Simulation summary

Formula & Space group & Functional & Result \\
\hline
LaCuS$_{2}$ & No. 62 & HSE06 & theoretical smallest direct gap 2.799 eV \\
Sr$_{3}$Ga$_{3}$Al$_{2}$ & No. 11 & rMS-RPBEl & density of states within about 0.4 eV of the Fermi level 0.359 states/eV per atom \\